Relaxed structures from a DFT study of S on Zn's site at the Zn core of the 30° Shockley partial in ZnS (F-43m)

They can include metastable forms and reference structures, such as a clean host or a free molecule. Learned potentials proposed many of the starting structures, and made any amorphous part.

The defect in the dipole's cell (S289Zn287, charge -1, net moment 1 μB), relaxed in r2SCAN:
576
Lattice="20.4859 -18.6917 0.9476 19.2474 18.6917 -1.1336 0 0 15.2456" pbc="T T T"
Zn 12.667 9.674 -0.454
Zn 25.904 9.754 -0.533
S 12.693 12.032 -0.457
S 25.897 12.066 -0.494
S 14.907 5.802 -0.392
S 21.55 5.831 -0.358
Zn 17.107 6.577 -0.355
Zn 23.736 6.628 -0.421
S 17.099 8.92 -0.395
S 23.712 8.952 -0.444
Zn 19.302 9.705 -0.392
S 19.316 12.042 -0.378
Zn 14.912 12.79 -0.387
Zn 21.522 12.841 -0.407
Zn 21.615 3.5 -0.264
S 21.557 15.172 -0.344
Zn 17.191 15.933 -0.305
Zn 19.602 0.385 -0.082
S 24.019 -0.389 -0.05
Zn 12.991 0.327 -0.018
Zn 26.211 0.388 0.041
S 22.001 -3.498 0.099
Zn 17.555 -2.728 0.095
Zn 24.197 -2.717 0.136
S 26.531 -6.579 0.243
S 15.386 -3.52 0.168
Zn 28.732 -5.772 0.323
S 28.752 -3.387 0.257
S 13.264 -6.658 0.353
Zn 11.035 -2.736 0.387
S 29.725 0.324 0.385
Zn 8.856 -5.845 0.549
Zn 31.02 -2.875 0.519
S 35.454 -3.554 0.627
S 8.84 -3.548 0.635
Zn 4.522 -2.71 0.738
S 31.59 -0.467 0.697
S 4.593 -0.377 0.846
S 37.817 -0.418 0.756
Zn 35.657 0.388 0.798
Zn 2.435 0.411 0.91
Zn 9.14 0.306 0.962
S 35.761 2.713 0.97
Zn 4.841 3.519 1.091
Zn 31.422 3.567 1.083
S 9.326 2.675 1.221
S 31.454 5.876 1.166
S 29.251 2.863 1.32
Zn 7.124 6.599 1.256
S 11.559 5.763 1.42
Zn 27.017 6.675 1.351
S 27.009 8.983 1.365
Zn 24.815 12.862 1.424
Zn 11.573 3.373 1.469
S 24.845 5.851 1.482
Zn 13.765 6.543 1.502
Zn 20.432 6.602 1.546
S 13.776 8.903 1.459
S 20.412 8.936 1.512
Zn 15.984 9.677 1.509
Zn 22.609 9.732 1.467
S 16.01 12.024 1.519
S 22.612 12.058 1.491
Zn 18.221 12.812 1.532
S 16.115 2.706 1.616
S 22.726 2.717 1.649
Zn 18.3 3.482 1.644
Zn 24.895 3.524 1.56
S 18.239 5.82 1.557
S 18.27 15.151 1.595
Zn 20.484 15.958 1.573
S 20.707 -0.402 1.84
Zn 16.309 0.371 1.826
Zn 22.877 0.386 1.825
S 14.164 -0.415 1.891
S 23.091 -15.943 2.02
Zn 18.719 -15.173 2.049
S 18.678 -3.51 2.009
Zn 20.862 -2.731 1.992
S 27.26 -0.315 1.985
S 18.77 -12.843 2.122
S 25.378 -12.826 2.117
Zn 20.976 -12.052 2.097
S 20.988 -9.718 2.119
Zn 23.194 -8.941 2.128
S 16.552 -6.622 2.146
S 23.182 -6.604 2.095
Zn 18.74 -5.835 2.091
Zn 25.386 -5.827 2.136
S 25.342 -3.494 2.05
Zn 14.257 -2.733 2.07
Zn 27.516 -2.583 2.107
Zn 14.407 -12.052 2.199
S 14.391 -9.741 2.243
S 27.623 -9.731 2.198
Zn 16.582 -8.942 2.162
S 29.845 -6.599 2.238
Zn 29.834 -8.97 2.288
Zn 12.156 -5.876 2.266
S 12.123 -3.589 2.257
Zn 9.967 -8.945 2.386
S 9.953 -6.641 2.438
Zn 32.073 -5.896 2.396
S 32.122 -3.531 2.46
Zn 34.363 -2.78 2.535
S 5.583 -3.512 2.63
Zn 7.798 -2.699 2.561
S 7.839 -0.392 2.747
S 34.521 -0.43 2.684
Zn 38.903 0.394 2.673
S 1.336 -0.395 2.81
Zn 5.713 0.407 2.757
Zn 32.398 0.456 2.802
Zn 34.7 3.522 2.885
S 5.934 2.747 2.998
S 32.488 2.75 2.987
Zn 8.205 3.439 3.112
Zn 30.334 6.648 3.082
Zn 28.104 3.57 3.218
S 8.221 5.811 3.169
S 28.134 5.886 3.235
Zn 10.446 6.549 3.308
S 10.452 8.923 3.259
Zn 25.903 9.755 3.28
S 25.897 12.066 3.319
S 12.762 2.667 3.417
S 14.908 5.802 3.419
Zn 23.733 6.629 3.388
S 17.1 8.919 3.417
S 23.711 8.953 3.368
Zn 12.666 9.675 3.358
Zn 19.302 9.704 3.419
S 12.692 12.034 3.359
S 19.318 12.041 3.434
Zn 14.911 12.794 3.424
Zn 21.523 12.84 3.404
S 25.969 2.742 3.494
Zn 14.951 3.451 3.5
Zn 21.611 3.5 3.544
S 21.549 5.831 3.455
Zn 17.108 6.575 3.455
S 21.559 15.171 3.468
Zn 17.186 15.932 3.506
S 19.433 2.713 3.565
S 10.934 -0.545 3.699
S 17.433 -0.404 3.749
Zn 19.598 0.383 3.735
Zn 26.035 0.402 3.72
S 23.91 -0.413 3.79
Zn 12.992 0.326 3.793
Zn 22.006 -15.166 3.93
S 21.986 -3.511 3.913
Zn 17.553 -2.731 3.908
Zn 24.183 -2.737 3.925
S 19.79 -15.963 3.951
S 22.067 -12.828 4.001
Zn 17.683 -12.055 4.034
Zn 24.284 -12.053 4.023
S 24.304 -9.708 4.038
Zn 19.88 -8.944 4.025
S 19.855 -6.616 4
Zn 22.052 -5.842 3.993
S 15.384 -3.523 3.981
S 28.732 -3.434 4.033
S 15.482 -12.852 4.098
S 17.681 -9.73 4.063
Zn 26.52 -8.946 4.095
S 26.522 -6.591 4.053
Zn 15.434 -5.839 4.055
Zn 28.728 -5.803 4.124
Zn 13.28 -8.969 4.157
S 13.261 -6.664 4.164
Zn 11.036 -2.737 4.199
S 11.075 -9.734 4.275
Zn 30.959 -2.777 4.35
Zn 8.857 -5.846 4.36
S 8.841 -3.549 4.446
S 35.448 -3.55 4.439
Zn 4.524 -2.711 4.549
S 31.163 -0.403 4.594
S 37.787 -0.417 4.564
Zn 35.621 0.38 4.613
S 4.593 -0.377 4.658
Zn 2.436 0.411 4.723
Zn 9.142 0.306 4.773
S 35.752 2.709 4.783
Zn 4.841 3.519 4.903
Zn 31.442 3.585 4.911
Zn 29.177 0.6 4.977
S 9.327 2.675 5.032
S 31.438 5.883 4.982
S 29.238 2.846 5.134
Zn 7.125 6.597 5.068
S 11.56 5.763 5.232
Zn 27.023 6.663 5.151
S 27.012 8.973 5.171
Zn 24.816 12.862 5.236
Zn 11.574 3.374 5.28
S 24.843 5.862 5.299
Zn 13.765 6.543 5.313
S 13.776 8.904 5.27
S 20.412 8.936 5.323
Zn 15.984 9.678 5.319
Zn 22.608 9.732 5.279
S 16.011 12.026 5.329
S 22.613 12.058 5.302
Zn 18.221 12.812 5.342
S 16.114 2.705 5.428
Zn 24.874 3.544 5.378
S 18.238 5.82 5.368
Zn 20.431 6.603 5.357
S 18.269 15.152 5.403
Zn 20.483 15.958 5.382
S 22.716 2.724 5.472
Zn 18.299 3.482 5.457
Zn 16.308 0.37 5.64
S 14.162 -0.416 5.704
S 20.69 -0.403 5.67
S 27.288 -0.389 5.667
Zn 22.846 0.4 5.676
S 23.092 -15.944 5.832
S 18.676 -3.511 5.823
Zn 20.86 -2.732 5.806
Zn 18.711 -15.174 5.863
S 18.766 -12.844 5.934
S 25.378 -12.827 5.929
Zn 20.973 -12.053 5.909
S 20.987 -9.718 5.931
Zn 23.193 -8.941 5.94
S 23.182 -6.601 5.907
Zn 18.738 -5.837 5.903
Zn 25.387 -5.834 5.945
S 25.346 -3.488 5.859
Zn 14.257 -2.734 5.883
Zn 27.556 -2.733 5.904
Zn 14.399 -12.052 6.013
S 27.622 -9.733 6.009
Zn 16.579 -8.943 5.974
S 16.55 -6.624 5.959
S 29.844 -6.605 6.048
S 14.387 -9.743 6.055
Zn 29.836 -8.974 6.1
Zn 12.156 -5.878 6.077
S 12.122 -3.591 6.068
Zn 9.969 -8.949 6.194
S 9.953 -6.645 6.248
Zn 32.067 -5.879 6.203
S 32.105 -3.517 6.256
Zn 34.344 -2.771 6.341
S 5.585 -3.512 6.441
Zn 7.8 -2.699 6.372
S 34.47 -0.422 6.49
Zn 32.321 0.419 6.535
Zn 38.891 0.393 6.475
S 1.328 -0.393 6.617
S 7.842 -0.392 6.557
Zn 5.717 0.408 6.566
Zn 34.686 3.516 6.696
S 5.937 2.747 6.808
S 32.475 2.729 6.8
Zn 8.207 3.439 6.923
Zn 30.341 6.663 6.906
S 8.222 5.811 6.981
Zn 28.115 3.609 7.061
S 28.139 5.904 7.051
Zn 10.447 6.55 7.12
S 10.453 8.923 7.072
Zn 25.906 9.751 7.089
S 25.898 12.063 7.129
S 12.762 2.667 7.229
S 14.908 5.801 7.23
Zn 23.731 6.636 7.207
S 17.101 8.918 7.227
S 23.711 8.957 7.182
Zn 12.666 9.68 7.167
Zn 19.302 9.704 7.23
S 12.69 12.039 7.164
S 19.319 12.04 7.243
Zn 14.909 12.799 7.231
Zn 21.524 12.84 7.214
S 25.994 2.745 7.291
Zn 14.951 3.451 7.312
S 21.547 5.838 7.27
Zn 17.107 6.575 7.267
S 21.561 15.171 7.276
Zn 17.183 15.936 7.312
S 19.429 2.717 7.381
Zn 21.604 3.51 7.366
S 10.934 -0.546 7.511
Zn 26.149 0.439 7.541
S 17.428 -0.403 7.566
S 24.01 -0.397 7.574
Zn 12.992 0.326 7.606
Zn 19.588 0.388 7.561
Zn 22.004 -15.165 7.74
S 22.001 -3.499 7.724
Zn 17.553 -2.729 7.721
Zn 24.197 -2.733 7.748
S 19.788 -15.964 7.76
S 22.066 -12.827 7.812
Zn 17.677 -12.055 7.845
Zn 24.284 -12.052 7.834
S 24.304 -9.707 7.849
Zn 19.88 -8.941 7.837
S 19.86 -6.611 7.811
Zn 22.057 -5.834 7.806
S 15.384 -3.522 7.793
S 15.476 -12.855 7.909
S 17.681 -9.729 7.875
Zn 26.52 -8.947 7.906
S 26.523 -6.59 7.864
Zn 15.436 -5.838 7.867
Zn 28.735 -5.819 7.939
S 28.744 -3.442 7.856
Zn 13.283 -8.964 7.97
S 13.262 -6.661 7.976
Zn 11.035 -2.737 8.01
S 11.077 -9.724 8.089
Zn 8.857 -5.847 8.171
S 35.445 -3.545 8.239
Zn 30.982 -2.774 8.166
S 8.841 -3.55 8.257
Zn 4.525 -2.71 8.359
S 31.177 -0.403 8.434
S 37.776 -0.412 8.365
Zn 35.602 0.382 8.402
S 4.597 -0.377 8.465
Zn 2.442 0.413 8.523
Zn 9.142 0.305 8.586
S 35.749 2.711 8.59
Zn 4.843 3.52 8.713
Zn 31.458 3.589 8.731
S 9.327 2.675 8.845
S 31.443 5.887 8.798
Zn 7.126 6.599 8.879
Zn 29.245 0.616 8.969
S 29.249 2.862 8.964
S 11.559 5.764 9.044
Zn 27.025 6.667 8.975
S 27.012 8.976 8.985
Zn 24.815 12.863 9.045
Zn 11.573 3.374 9.092
S 24.848 5.855 9.106
Zn 13.765 6.542 9.123
S 13.776 8.902 9.078
S 20.411 8.939 9.136
Zn 15.984 9.677 9.128
Zn 22.608 9.734 9.093
S 16.013 12.023 9.132
S 22.612 12.06 9.115
S 16.113 2.707 9.241
Zn 24.886 3.537 9.197
S 18.237 5.823 9.181
Zn 20.429 6.607 9.173
Zn 18.222 12.812 9.15
S 18.274 15.15 9.205
Zn 20.487 15.958 9.189
S 22.728 2.72 9.275
Zn 18.297 3.486 9.273
S 14.161 -0.414 9.517
S 20.725 -0.397 9.47
S 27.309 -0.383 9.472
Zn 16.306 0.373 9.456
Zn 22.893 0.395 9.467
S 23.094 -15.942 9.639
S 18.685 -3.506 9.633
Zn 20.869 -2.727 9.619
Zn 18.708 -15.172 9.669
S 18.765 -12.842 9.743
S 25.379 -12.825 9.74
Zn 20.973 -12.05 9.72
S 20.988 -9.715 9.742
S 23.186 -6.596 9.719
Zn 18.742 -5.832 9.715
S 25.356 -3.483 9.676
Zn 14.257 -2.733 9.695
Zn 27.567 -2.736 9.731
Zn 14.403 -12.048 9.827
S 27.623 -9.73 9.821
Zn 16.582 -8.94 9.786
Zn 23.195 -8.937 9.751
S 16.554 -6.62 9.77
Zn 25.392 -5.831 9.761
S 14.39 -9.738 9.867
Zn 29.837 -8.973 9.913
S 29.847 -6.603 9.866
Zn 12.157 -5.876 9.89
S 12.122 -3.589 9.881
Zn 9.968 -8.945 10.01
Zn 32.072 -5.878 10.013
S 9.953 -6.642 10.06
S 32.116 -3.518 10.071
Zn 34.354 -2.768 10.147
Zn 7.798 -2.699 10.183
S 5.583 -3.511 10.252
S 34.493 -0.42 10.3
Zn 38.914 0.398 10.26
S 1.344 -0.394 10.418
S 7.839 -0.392 10.369
Zn 5.713 0.408 10.378
Zn 32.345 0.427 10.363
Zn 34.691 3.522 10.507
S 5.935 2.748 10.62
S 32.484 2.738 10.62
Zn 8.205 3.439 10.735
Zn 30.34 6.662 10.725
S 8.221 5.812 10.793
Zn 28.126 3.598 10.911
S 28.14 5.901 10.868
Zn 10.446 6.551 10.933
S 10.452 8.924 10.886
Zn 25.903 9.756 10.899
S 25.897 12.067 10.94
S 12.761 2.668 11.041
S 14.907 5.804 11.042
Zn 23.735 6.628 11.019
S 17.099 8.921 11.039
S 23.712 8.952 10.992
Zn 12.668 9.671 10.976
Zn 19.301 9.707 11.043
S 12.698 12.027 10.968
Zn 14.916 12.789 11.038
Zn 21.522 12.842 11.027
S 25.998 2.744 11.101
Zn 14.95 3.453 11.124
S 21.55 5.833 11.079
Zn 17.106 6.578 11.08
S 19.316 12.044 11.056
S 21.557 15.173 11.089
Zn 17.198 15.931 11.117
S 19.437 2.716 11.189
Zn 21.615 3.503 11.176
S 10.932 -0.544 11.323
S 17.442 -0.4 11.373
S 24.023 -0.394 11.378
Zn 12.989 0.328 11.418
Zn 19.608 0.387 11.363
Zn 26.175 0.439 11.381
Zn 22.009 -15.162 11.548
S 22.008 -3.496 11.535
Zn 17.557 -2.726 11.531
S 19.794 -15.96 11.563
S 22.069 -12.824 11.621
Zn 24.287 -12.048 11.644
Zn 19.884 -8.938 11.649
S 19.864 -6.608 11.623
Zn 22.061 -5.831 11.619
S 15.388 -3.519 11.603
Zn 24.205 -2.726 11.57
S 15.482 -12.85 11.721
Zn 17.682 -12.052 11.657
S 17.685 -9.726 11.686
S 24.307 -9.703 11.66
Zn 26.523 -8.94 11.718
S 26.53 -6.582 11.678
Zn 15.438 -5.835 11.678
S 28.758 -3.424 11.677
Zn 13.284 -8.963 11.783
S 13.264 -6.659 11.788
Zn 28.74 -5.801 11.756
Zn 11.034 -2.736 11.822
S 11.078 -9.723 11.901
Zn 8.857 -5.845 11.983
S 35.464 -3.558 12.036
Zn 31.002 -2.737 11.975
S 8.84 -3.548 12.069
Zn 4.523 -2.71 12.171
S 37.84 -0.42 12.159
Zn 35.69 0.389 12.163
S 4.593 -0.376 12.278
S 31.201 -0.384 12.251
Zn 2.436 0.412 12.339
Zn 9.139 0.306 12.397
S 35.769 2.714 12.392
Zn 4.841 3.52 12.525
Zn 31.435 3.585 12.552
S 31.448 5.888 12.612
S 9.326 2.675 12.656
Zn 7.125 6.601 12.69
S 29.248 2.85 12.79
Zn 27.019 6.677 12.78
S 27.01 8.985 12.794
Zn 11.573 3.374 12.904
S 11.559 5.763 12.855
S 24.85 5.847 12.917
Zn 13.764 6.543 12.936
S 13.775 8.903 12.892
S 20.411 8.938 12.946
Zn 15.983 9.679 12.942
Zn 22.608 9.733 12.903
S 22.611 12.059 12.925
Zn 24.814 12.863 12.858
Zn 24.902 3.521 13.027
S 18.238 5.822 12.991
Zn 20.431 6.604 12.982
S 16.01 12.026 12.95
Zn 18.22 12.814 12.965
S 18.269 15.153 13.025
Zn 20.484 15.959 13.005
S 16.115 2.707 13.05
S 22.734 2.718 13.085
Zn 18.3 3.484 13.08
S 14.164 -0.414 13.326
S 20.731 -0.395 13.277
S 27.288 -0.354 13.289
Zn 16.309 0.373 13.261
Zn 22.907 0.391 13.278
Zn 29.378 0.61 13.294
S 18.685 -3.505 13.443
Zn 20.87 -2.725 13.429
S 23.091 -15.942 13.452
Zn 18.723 -15.169 13.477
Zn 20.979 -12.047 13.531
S 23.19 -6.594 13.531
Zn 18.743 -5.831 13.526
S 25.361 -3.477 13.491
Zn 14.258 -2.732 13.505
Zn 27.564 -2.678 13.54
S 18.773 -12.839 13.553
S 25.379 -12.824 13.551
Zn 14.405 -12.048 13.639
S 20.992 -9.712 13.553
S 27.624 -9.728 13.632
Zn 16.583 -8.939 13.597
Zn 23.198 -8.934 13.563
S 16.555 -6.619 13.581
Zn 25.395 -5.821 13.573
S 14.393 -9.738 13.678
Zn 29.835 -8.965 13.726
S 29.846 -6.593 13.683
Zn 12.157 -5.875 13.701
S 12.123 -3.588 13.691
Zn 9.968 -8.943 13.821
Zn 32.081 -5.901 13.815
S 9.953 -6.64 13.872
S 32.15 -3.543 13.857
Zn 34.391 -2.792 13.95
Zn 7.797 -2.698 13.995
Zn 32.585 0.423 13.98
S 5.582 -3.511 14.064
S 34.67 -0.456 14.075
Zn 38.903 0.394 14.094
S 1.339 -0.393 14.239
S 7.838 -0.392 14.181
Zn 5.712 0.407 14.191
Zn 34.705 3.521 14.312
S 5.934 2.748 14.432
S 32.515 2.713 14.41
Zn 8.204 3.439 14.546
Zn 30.339 6.666 14.533
S 8.221 5.812 14.604
Zn 28.137 3.636 14.708
S 28.132 5.934 14.677
Zn 10.446 6.55 14.743
S 10.453 8.923 14.695
S 12.762 2.668 14.852
S 26.015 2.725 14.92
Zn 14.951 3.451 14.935
S 19.435 2.715 14.997
S 10.933 -0.544 15.133
S 17.437 -0.401 15.18
S 19.791 -15.962 15.38
Zn 22.007 -15.164 15.362
S 22.07 -12.826 15.434
S 19.862 -6.609 15.433
Zn 22.059 -5.831 15.43
S 15.49 -12.852 15.53
Zn 17.688 -12.052 15.467
Zn 24.287 -12.049 15.456
S 17.686 -9.727 15.497
S 24.309 -9.703 15.472
Zn 19.884 -8.939 15.46
Zn 26.525 -8.936 15.529
Zn 15.437 -5.836 15.489
Zn 13.285 -8.962 15.593
S 11.08 -9.719 15.712
